the reaction CH2CHCHCHCHCHCC* → CHCHCHCC* + CH2CHCH* on Cu(111) by optB88-vdW//rev-vdW-DF2 (remark: not checked against measurements) => ΔEr (each adsorbed species calculated separately) 1.54 eV
surface decomposition of SiClI2* to SiI2* + Cl* on the Si termination of tetragonal-phase MoSi2(112) by RPBE//rev-vdW-DF2 (remark: not checked against measurements; a pose with a barely broken bond is lower) => ΔEr (each adsorbed species calculated separately) -0.55 eV
*CH3N(CH)CH3 + *O → *CH3N(C)CH3 + *OH on W(110) by RPBE//rev-vdW-DF2 (remark: not checked against measurements) => ΔEr (each adsorbed species calculated separately) 0.65 eV
bare C54-TiSi2(001) slab, reaction Ru(tmm)(CO)3 → Ru(tmm)(CO)2* + CO* (Ru(tmm)(CO)3 = tricarbonyl(trimethylenemethane)ruthenium) at a full inhibitor layer of pyridine (bound by pyridine → C5H4N* + H*; 3.8 per nm²), less one molecule per cell,, 1.57 nm² cell by r²SCAN+rVV10 (remark: not checked against measurements; the slab has a lower form) => reaction energy before product desorption, relative to the separated reactants -0.02 eV
Ru(PF2)2(PF3)2* dissociation into Ru(PF2)2(PF3)* and PF3* on Ru(0001) by rev-vdW-DF2 (remark: this method puts whole depositions too far uphill; a ligand is bound by another atom than usual) => ΔEr (each adsorbed species calculated separately) -0.35 eV
reaction TaCp(CO)4* → Ta(CO)4* + (Cp)* on Si-terminated TaSi2(10-12) by rev-vdW-DF2 (remark: this method puts whole depositions too far uphill; the surface itself rearranges) => ΔEr (each adsorbed species calculated separately) -0.63 eV
CHCHCHCCCHO* dissociation into CHCCCHO* and C2H2* on Mo(110) by optB88-vdW//rev-vdW-DF2 (remark: not checked against measurements) => ΔEr (each adsorbed species calculated separately) -0.84 eV
Si(001)-(2×1) with all other surface sites capped by H, reaction SiHCl* → Si* + HCl(g) (elimination from an adsorbed fragment; the group's Cl leaves with one of its own H atoms) bridging the two atoms of one dimer (Si and Si), 2.36 nm² cell by HSE06-D3(BJ)//r²SCAN+rVV10 with a ωB97M-V cluster correction (remark: not checked against measurements) => energy of reaction to the separated products 2.44 eV, reaction energy to the adsorbed products, before desorption 2.28 eV, product desorption energy 0.16 eV
the reaction Cu(dmap)2* → Cu(CH3N(CH3)CH2CH(CH2)O)(dmap)* + H* on Al-terminated θ-CuAl2(001), dmap: 1-dimethylamino-2-propoxide by optB88-vdW//rev-vdW-DF2 (remark: this method puts whole depositions too far uphill; a bond is so stretched that an adsorbate may be little more than its pieces) => ΔEr (each adsorbed species calculated separately) 0.35 eV
a-Hf2Si2O5N2, reaction Si-N + H2O → Si-OH + H-N of one molecule with one Si-N bond, at one 1.7 Å bond picked as typical, with the attacked Si bonded to 2 O and 2 N, and the leaving N to 3 Si at angles of 122° and 123° to the bond by PBE0-D3(BJ) on r²SCAN+rVV10 geometries (remark: the same calculation in r2SCAN+rVV10 missed its lab check on reaction energies; a learned potential made the glass; other bonds change too; the search is unsure in glasses with a metal; the attacked bond doesn't fully break) => ΔEr with respect to the isolated gas molecule and the empty glass host (exothermic if < 0) 0.39 eV
cyclo[CH(SiCl3)CHCHCHCH](a) → Cp(a) + SiCl3(a) step on a Mo3Si(110) slab with Si termination by r²SCAN+rVV10//rev-vdW-DF2 (remark: not checked against measurements) => ΔEr (each adsorbed species calculated separately) -1.10 eV
hydroxylated HfO2 (monoclinic) (-111), 2.3 terminal + 2.3 bridging OH/nm^2, reaction O-H* + Ir(acac)3 → O-Ir(acac)2* + Hacac (first ligand exchange), 1.31 nm² cell by HSE06-D3(BJ)//r²SCAN+rVV10 (remark: not checked against measurements; a structure isn't fully relaxed) => energy of reaction between isolated reactants and isolated products 0.61 eV, reaction energy at the most stable site found, from separated reactants to separated products -1.40 eV, reaction energy to the adsorbed product state, referenced to the separated reactants, before desorption -1.31 eV
the reaction CHOH* → COH* + H* on Al-terminated Al3Ti(110) by optB88-vdW//rev-vdW-DF2 (remark: not checked against measurements) => ΔEr (each adsorbed species calculated separately) 0.18 eV
SiCH2CHCH2* → CH2CHCH2* + Si* step on the Si-terminated CoSi2(111) slab by optB88-vdW//rev-vdW-DF2 (remark: not checked against measurements) => ΔEr (each adsorbed species calculated separately) 0.26 eV
AlH3* + ScI3* -> AlH3I* + ScI2* on Al/Sc-terminated Al3Sc (111) by RPBE//rev-vdW-DF2 (remark: this method puts whole depositions too far uphill; a pose with a barely broken bond is lower) => ΔEr (each adsorbed species calculated separately) 1.20 eV
the reaction cyclo[CCH2CH2CH(O)CHCH2CH2CH]* → cyclo[CCH(O)CH2CH2CCHCH2CH2]* + H* on Rh(111) by optB88-vdW//rev-vdW-DF2 (remark: not checked against measurements) => ΔEr (each adsorbed species calculated separately) -0.34 eV
otherwise H-covered Si(001)-2×1, with one Ga atom in the nearest like top site that isn't bonded to the site, reaction Cl* + H* → HCl(g) (recombinative desorption) at the two atoms of one dimer (Si-Cl and Si-H), no H on Ga, 2.36 nm² cell by HSE06-D3(BJ)//r²SCAN+rVV10 (remark: not checked against measurements) => energy of reaction to the separated products 2.99 eV, reaction energy to the adsorbed products, before desorption 2.69 eV, product desorption energy 0.29 eV
scission of surface-bound Ti(NH)I into surface-bound TiI and NH on the N/Ti termination of TiN(100) by RPBE//rev-vdW-DF2 (remark: this method puts whole depositions too far uphill) => ΔEr (each adsorbed species calculated separately) 2.22 eV
Ta(CH3)Cl2(ads) → Ta(CH3)Cl(ads) + Cl(ads) on Al-terminated Al3Ta(110) by optB88-vdW//rev-vdW-DF2 (remark: this method puts whole depositions too far uphill) => ΔEr (each adsorbed species calculated separately) 0.18 eV
bare α-quartz SiO2(0001), closed by siloxane bridges, reaction Hf(NEtMe)4 → Hf(NEtMe)3* + NEtMe* (dissociative adsorption), 1.44 nm² cell by rev-vdW-DF2//r²SCAN+rVV10 (remark: not checked against measurements; may be largely strain) => energy of the product relative to the separated reactants 2.40 eV
*CH3CH(CH3)NCHCNC(CH3)CH3 + *O → *CH3CH(CH3)NCHCNC(CH2)CH3 + *OH on Ni(111) by RPBE//rev-vdW-DF2 (remark: not checked against measurements) => ΔEr (each adsorbed species calculated separately) 0.77 eV
Ta(110) with 3.3 Br per nm² on its terrace, etch step *TaBr3 + *Br → TaBr4(g) (the Ta is an adatom, and takes Br from the terrace), 1.23 nm² cell by RPBE//r²SCAN+rVV10 (remark: not checked against measurements; the open-shell product is less sure) => E_rxn to the isolated products 2.86 eV, desorption energy of the gaseous product from its lowest adsorbed form found 2.80 eV
disordered RuO2 layer on Ru(0001), with 3.8 OH per nm² (a model of ruthenium's native oxide), reaction O-H* + HfCl4 → O-HfCl3* + HCl, 1.57 nm² cell by rev-vdW-DF2//r²SCAN+rVV10 (remark: not checked against measurements; its electronic state is in doubt; one patch of a glass that a learned potential made) => reaction energy before product desorption, relative to the separated reactants -0.67 eV, ΔE, separated reactants → separated products -0.30 eV, by-product desorption energy 0.37 eV
hydroxylated rutile SnO2(110) (4.7 terminal OH nm⁻², 4.7 bridging OH nm⁻²), reaction O-H* + O-InMe2* → (O)2InMe* + CH4 (later ligand exchange; following O-H* + InMe3 → O-InMe2* + CH4; the grafted In is bonded to one O and one OH of the surface), 1.29 nm² cell by ωB97M-V//r²SCAN+rVV10 (remark: not checked against measurements; sensitive to the slab's thickness) => energy of reaction to the separated products -0.25 eV, reaction energy to the adsorbed products, before desorption -0.45 eV, product desorption energy 0.20 eV
amorphous Al2O3 with 7.2 OH per nm², reaction O-H* + InMe3 → O-InMe2* + CH4 (InMe3 = trimethylindium), 1.11 nm² cell by optB88-vdW//r²SCAN+rVV10 (remark: not checked against measurements; one patch of a glass that a learned potential made; the slab has a lower form) => reaction energy before product desorption, relative to the separated reactants -2.59 eV, ΔE, separated reactants → separated products -2.31 eV, by-product desorption energy 0.28 eV
hydroxylated ZrO2 (monoclinic) (-111), 4.5 bridging OH/nm^2, reaction O-H* + O-Hf(NEtMe)3* → (O)2Hf(NEtMe)2* + HNEtMe (later ligand exchange; following O-H* + Hf(NEtMe)4 → O-Hf(NEtMe)3* + HNEtMe; the grafted Hf is bonded to two O of the surface), 1.33 nm² cell by HSE06-D3(BJ)//r²SCAN+rVV10 (remark: not checked against measurements; other bonds change too) => energy of reaction to the separated products 1.49 eV, product desorption energy 0.55 eV
reaction Co(iPr-amd)2* → Co(iPr-amd)* + iPr-amd* on Al/Co-terminated CoAl(110), iPr-amd: N,N'-diisopropylacetamidinate by optB88-vdW//rev-vdW-DF2 (remark: this method puts whole depositions too far uphill; the program warned about an electronic state) => ΔEr (each adsorbed species calculated separately) -1.06 eV
the reaction CH3N(C)CH2CH2N(CH2)CH3* → CH3N(C)CH2CH2N(CH)CH3* + H* on Al/Ni-terminated NiAl(110) by optB88-vdW//rev-vdW-DF2 (remark: not checked against measurements) => ΔEr (each adsorbed species calculated separately) 0.21 eV
decomposition of surface-bound CH3 to CH2* and H* on Ru/Si-terminated CsCl-type RuSi (110) by RPBE//rev-vdW-DF2 (remark: not checked against measurements) => ΔEr (each adsorbed species calculated separately) 0.71 eV
clean Si0.75Ge0.25(001)-2×1, strained to the lattice of Si (−1.0%), reaction B (adatom) + Si (top layer) → B (top layer) + Si (adatom) (an adatom's exchange into the top layer), 2.36 nm² cell by rev-vdW-DF2//r²SCAN+rVV10 (remark: not checked against measurements; one random arrangement of the alloy) => energy of reaction -0.44 eV, energy of reaction to the product, lowest-energy site found -0.62 eV
Pt(111) at a terrace loading of 5.6 Cl/nm², etch step *PtCl3 + *Cl → PtCl4(g) (the Pt is an adatom, and takes Cl from the terrace), 1.07 nm² cell by r²SCAN+rVV10 (remark: not checked against measurements; its electronic state is in doubt) => reaction energy to the adsorbed products, before desorption 0.12 eV, ΔE_rxn with the product adsorbed in its lowest-energy form found -0.05 eV
a-TiO2 (4.1 OH/nm²), reaction [C4H9S]* + Ru(tmm)(CO)3 → [C4H9S]Ru(tmm)(CO)2* + CO (Ru(tmm)(CO)3 = tricarbonyl(trimethylenemethane)ruthenium) at a full inhibitor layer of butanethiol (bound by BuSH + OH* → C4H9S* + H2O; 2.7 per nm²), 1.46 nm² cell by optB88-vdW//r²SCAN+rVV10 (remark: not checked against measurements; one patch of a glass that a learned potential made) => reaction energy before product desorption, relative to the separated reactants 0.24 eV, ΔE, separated reactants → separated products 0.26 eV